We ran PBE on RuOs in C2/m and found that its mean distance from Os to its 12 nearest neighbours is 2.706 Å and its mean distance from Ru to its 12 nearest neighbours is 2.708 Å.